{"formula": "HfZrB4", "sg": "P6/mmm", "xc": "r2SCAN", "absorptive part of the interband relative permittivity at 3 eV": 14, "absorptive part of the interband relative permittivity at 5 eV": 8.0}
{"formula": "DyPdTl", "sg": "P-62m", "xc": "r2SCAN", "absorptive part of the interband relative permittivity at 0.5 eV": 36, "absorptive part of the interband relative permittivity at 0.75 eV": 31, "absorptive part of the interband relative permittivity at 1 eV": 36, "absorptive part of the interband relative permittivity at 1.25 eV": 24, "absorptive part of the interband relative permittivity at 1.5 eV": 24, "absorptive part of the interband relative permittivity at 2 eV": 19}
{"formula": "Sc₂Fe₂In", "sg": "C2/m", "xc": "r2SCAN", "absorptive part of the interband relative permittivity at 0.5 eV": 54, "absorptive part of the interband relative permittivity at 0.75 eV": 39, "absorptive part of the interband relative permittivity at 1 eV": 31, "absorptive part of the interband relative permittivity at 1.25 eV": 26, "absorptive part of the interband relative permittivity at 1.5 eV": 24, "absorptive part of the interband relative permittivity at 2 eV": 19}
{"formula": "YTe₂", "sg": "P4/nmm", "xc": "r2SCAN+rVV10", "absorptive part of the interband relative permittivity at 3 eV": 11, "absorptive part of the interband relative permittivity at 5 eV": 11}
{"formula": "BaPtInSn₂", "sg": "Imm2", "xc": "r2SCAN", "absorptive part of the interband relative permittivity at 3 eV": 12, "absorptive part of the interband relative permittivity at 5 eV": 6.5}
{"formula": "Ba₃Pt₃Sn", "sg": "Cmcm", "xc": "r2SCAN", "absorptive part of the interband relative permittivity at 3 eV": 9.0, "absorptive part of the interband relative permittivity at 5 eV": 6.0}
{"formula": "MoRh₄Pt₄", "sg": "P1", "xc": "r2SCAN", "absorptive part of the interband relative permittivity at 0.5 eV": 230, "absorptive part of the interband relative permittivity at 0.75 eV": 139, "absorptive part of the interband relative permittivity at 1 eV": 94, "absorptive part of the interband relative permittivity at 1.25 eV": 72, "absorptive part of the interband relative permittivity at 1.5 eV": 59, "absorptive part of the interband relative permittivity at 2 eV": 38}
{"formula": "Sr₂Cu₄AlSi₃", "sg": "P4̄m2", "xc": "r2SCAN", "absorptive part of the interband relative permittivity at 3 eV": 9.9, "absorptive part of the interband relative permittivity at 5 eV": 7.5}
{"formula": "YTa₂B₆", "sg": "P6/mmm", "xc": "r2SCAN", "absorptive part of the interband relative permittivity at 3 eV": 13, "absorptive part of the interband relative permittivity at 5 eV": 7.8}
{"formula": "Mg₃Ru₂Ga₃", "sg": "P6̄2m", "xc": "r2SCAN", "absorptive part of the interband relative permittivity at 3 eV": 11, "absorptive part of the interband relative permittivity at 5 eV": 11}
{"formula": "VRh₄Pt₄", "sg": "I4/mmm", "xc": "r2SCAN", "absorptive part of the interband relative permittivity at 3 eV": 16, "absorptive part of the interband relative permittivity at 5 eV": 5.5}
{"formula": "Hf₂Pd₃Cu₄", "sg": "C2/m", "xc": "r2SCAN", "absorptive part of the interband relative permittivity at 3 eV": 18, "absorptive part of the interband relative permittivity at 5 eV": 9.8}